Computed values

Within r2SCAN meta-GGA, orthorhombic HfRhZn2 (Pmmn, #59) is found to have a states at the Fermi level of 0.35 per eV per atom.
Within r2SCAN meta-GGA, monoclinic CaSc5Se6 (C2/m, #12) is found to have a states at the Fermi level of 0.50 per eV per atom.
tetragonal Nb3Pd2Cu (P4/mmm, #123) was studied in r2SCAN meta-GGA, where its states at the Fermi level equals 0.66 per eV per atom.
tetragonal Co3PdAl4 (P4/mmm, #123) was studied in r2SCAN meta-GGA, where its states at the Fermi level equals 0.29 per eV per atom.
Within r2SCAN meta-GGA, tetragonal Ca5Ag4Ga (P4/mmm, #123) is found to have a states at the Fermi level of 0.62 per eV per atom.
Within r2SCAN meta-GGA, monoclinic Y2Fe2Al2C (C2/m, #12) is found to have a states at the Fermi level of 0.41 per eV per atom.
monoclinic Ag7Te2Se2 (Cm, #8) was studied in r2SCAN meta-GGA, where its states at the Fermi level equals 0.44 per eV per atom.
Within r2SCAN meta-GGA, monoclinic CuAg8 (C2/m, #12) is found to have a states at the Fermi level of 0.26 per eV per atom.
Within r2SCAN meta-GGA, orthorhombic Co5Zn3 (Cmmm, #65) is found to have a states at the Fermi level of 0.45 per eV per atom.
Sr2AuZn4Al3 (P-4m2) was studied in r2SCAN meta-GGA, where its states at the Fermi level equals 0.51 per eV per atom.
rhombohedral TaCrZn (R-3m, #166) was studied in r2SCAN meta-GGA, where its states at the Fermi level equals 0.58 per eV per atom.
MgIn2Sn (P4/mmm) was studied in r2SCAN meta-GGA, where its states at the Fermi level equals 0.45 per eV per atom.
hexagonal TiNbGe (P-62m, #189) was studied in r2SCAN meta-GGA, where its states at the Fermi level equals 0.55 per eV per atom.
Within r2SCAN meta-GGA, cubic RhSb3 (Im-3, #204) is found to have a states at the Fermi level of 0.003 per eV per atom.
B20 NiSi (P2_13, #198) was studied in r2SCAN meta-GGA, where its states at the Fermi level equals 0.30 per eV per atom.
orthorhombic ScZrCu6 (Pmm2, #25) was studied in r2SCAN meta-GGA, where its states at the Fermi level equals 0.47 per eV per atom.
Within r2SCAN meta-GGA, monoclinic Pd8Cu2Bi (C2/m, #12) is found to have a states at the Fermi level of 0.57 per eV per atom.
Within r2SCAN meta-GGA, tetragonal Y2RuAlC (P4/mmm, #123) is found to have a states at the Fermi level of 0.45 per eV per atom.
Within r2SCAN meta-GGA, tetragonal BaEuAg2S2F2 (P4mm, #99) is found to have a states at the Fermi level of 0.24 per eV per atom.
hexagonal Y6RuGa2 (P-62m, #189) was studied in r2SCAN meta-GGA, where its states at the Fermi level equals 1.03 per eV per atom.
Within r2SCAN meta-GGA, monoclinic HfMn12 (C2, #5) is found to have a states at the Fermi level of 0.53 per eV per atom.
Within r2SCAN meta-GGA, hexagonal Ti4AuGeN2 (P-6m2, #187) is found to have a states at the Fermi level of 0.43 per eV per atom.
Within r2SCAN meta-GGA, orthorhombic ZrTi2Sb (Cmcm, #63) is found to have a states at the Fermi level of 0.51 per eV per atom.
Y4RuSe3 (Cmmm) was studied in r2SCAN meta-GGA, where its states at the Fermi level equals 0.53 per eV per atom.